Computed values

We ran ωB97X-D3(BJ) on gaseous CH2(SiCl3)2⁻ (doublet, anion of: bis(trichlorosilyl)methane) and found that its shortest bond distance r(Si–Cl) is 2.039 Å, its longest Si–Cl bond length is 2.259 Å, its shortest bond distance r(C–Si) is 1.824 Å, its longest C–Si bond length is 1.903 Å and its internuclear distance of the C–H bond is 1.092 Å.